DFT results

SnGaCo (space group F4̄3m, cubic) by r2SCAN meta-GGA -> calculated density 8.09 g cm⁻³, energy relative to competing phases 127 meV per atom, atomisation energy per atom 3.61 eV/atom, electronic density of states at the Fermi level N(EF) 0.64 per eV per atom
ThS (thorium monosulfide) (space group P6₃/mmc, hexagonal) by HSE06 hybrid DFT -> theoretical band gap 0.00 eV; vs measured: ThS (Fm-3m): band gap 0 eV (a metal, no gap)